DFT results

Formula & System & Functional & Height of the precursor's Hf relative to the undisturbed layer's topmost non-H atom [angstrom] \\
\hline
clean tungsten (110) surface & (cyclopentadienyl)tris(dimethylamido)hafnium adsorbed on a full inhibitor layer of octylphosphonic acid (bound by OctPO3H2 → PC8H18O3* + ½ H2; 5.4 per nm²), in-plane cell area 1.48 nm² & r²SCAN+rVV10 & 2.8 \\